First-principles data

Fe4Ni3 (C2/m) was studied in DFT (PBE), where its ΔHf equals 0.02 eV/atom.